Simulation summary

According to LDA (VWN), tetragonal BaFe2C2 in I4/mmm, #139 (+1.5% biaxial strain in the (001) plane) has a DOS near EF (about ±0.2 eV) of 0.575 states/eV per atom.
According to LMBJ, Rb2CaCl2I2 in I4/mmm has a hole effective mass (harmonic mean over directions) of 2.101 m_0.
According to PET-OMat-S (machine-learned potential), trigonal NaTlS in P3m1, #156 has a C44 of 0.53 GPa, a Poisson's ratio νH in the Hill approximation of 0.343, a longitudinal wave velocity of the polycrystalline aggregate of 1.585 km/s, an isotropic aggregate VS of 0.774 km/s and a Debye temperature from elastic wave velocities of 84.27 K.
At the DFT-r2SCAN level, monoclinic Na3Ag2AuF6 in C2/m, #12 shows a volume of 14.9 Å³ per atom.
According to rVV10, monoclinic TaSn3Se8 in P2/m, #10 has a wavenumber of the lowest-lying optical phonon at the Brillouin zone centre (negative if imaginary) of -94.88 cm-1.
At the LAK level, tetragonal W2Ti2CuAl3 in P4mm, #99 shows a volume of 15.5 Å³ per atom.
At the DFT-PBEsol level, Ba3Hf2SnO9 in P-3m1 shows a polarization-averaged long-wavelength refractive index of 2.159 and a refractive index difference ne − no of -0.002.
At the DFT-HSE06 level, SrInGa in P3m1 (remark: doubtful: it relaxed to a cell whose proportions differ from the given one's by over 8%) shows a theoretical band gap of 0.00 eV.
According to DFT-PBEsol, monoclinic Ca2Sc3GaTe8 in Pm, #6 (remark: without LO-TO splitting) has a maximum zone-center phonon frequency (no LO-TO splitting) of 263 cm-1.
At the rVV10 level, Sn4S5Te3 in P3m1 shows a DOS near EF (about ±0.4 eV) of 0.383 states/eV per atom, a shear modulus (VRH average) of 11.04 GPa, a Hill Young's modulus EH of 29.79 GPa, a C11 of 71.88 GPa, a C12 of 37.43 GPa and a C13 of 19.67 GPa.
At the DFT-r2SCAN level, orthorhombic HgV2O6 in Amm2, #38 (remark: doubtful) shows a hole effective mass (harmonic mean over directions) of 2.166 m_0.
According to HSE06+D3(BJ), triclinic CuAlCOCl4 in P-1, #2 (-0.5% uniaxial strain along [100]) (remark: doubtful: the cell may not be fully relaxed) has a theoretical Eg^dir of 5.560 eV.
At the DFT-HSE06 level, monoclinic Sr4ZnCdP2As2 in Pm, #6 shows a formation energy of -0.98 eV per atom.
At the DFT-r2SCAN level, monoclinic K2NaH2F in Cm, #8 (-2.4% biaxial strain in the (001) plane) shows a static dielectric constant κ of 10.4.
At the DFT-HSE06 level, galena (PbS) in Fm-3m shows a theoretical band gap of 0.81 eV. Experimentally, it has a band gap of 0.4 eV (galena).
At the DFT-PBEsol level, hexagonal Sc2C in P63mc, #186 (remark: doubtful) shows a resistivity ρ at 300 K of 51.6 μΩ cm.